Ti5Ni6Al [Immm], cell parameters taken from Ti5Ru6Al
functional: r2SCAN+rVV10
density of states within about 0.4 eV of the Fermi energy: 0.925 states/eV per atom

MnS2 [P-3m1], +3.6% biaxial strain in the (0001) plane
functional: DFT (LDA)
orbital magnetic moment of the most magnetic element: 0.005 Bohr magnetons
energy relative to the unstrained structure: 13.89 meV/atom
average in-plane stress (tensile positive): 4.513 GPa

hcp magnesium, (0001) biaxial strain, ε = +3%
functional: EAM (force field)
remark: without LO-TO splitting
ω_max(Γ): 325 1/cm
measured: unstrained Mg (hcp, P63/mmc): highest zone-centre phonon = 7.23 THz (290 K, Γ3+ mode, from force-constant fit to measured phonon data)

CoNi4Cu3 [Cmmm]
functional: DFT-r2SCAN
ΔEf: 0.06 eV atom⁻¹

BaCaTi2O6 [Pmm2], (100) biaxial strain, ε = +1.2%
functional: rigid-ion Morse (force field)
remark: doubtful
energy relative to the unstrained structure: 2.642 meV/atom
average in-plane stress (tensile positive): 2.857 GPa

Mg2Co2Sn [P4/mbm]
functional: DFT-HSE06
remark: doubtful: it relaxed to a cell whose proportions differ from the given one's by over 8%
average volume per atom: 18.2 Å³/atom

Ba3HfMn2O9 [P-3m1], applied [0001]–[11-20] shear of +1.5%
functional: PET-OMat-S (machine-learned potential)
energy relative to the unstrained structure: 0.856 meV/atom
τ: 1.371 GPa

VCoSi [P-62m]
functional: DFT-PBEsol
density of states within about 0.2 eV of the Fermi energy: 1.115 states/eV per atom
largest local spin magnetic moment μ_spin: 0.001 Bohr magnetons
spin polarisation of the electronic states near the Fermi level: -4.56 %

HfNbAg [I4mm]
functional: MS-PBEl
ΔEf: 0.04 eV atom⁻¹

NbW3S7Se [P3m1]
functional: r2SCAN+D3(BJ)
ΔEf: -0.99 eV atom⁻¹

URuB4 [Cmmm], uniaxial [001] strain of +3%
functional: DFT-HSE06
density of states within about 0.4 eV of the Fermi energy: 0.323 states/eV per atom

Sr4Ca2SnGeSe8 [C2/m], applied [001]–[010] shear of +2.4%
functional: DFT-HSE06
calculated smallest direct gap: 2.320 eV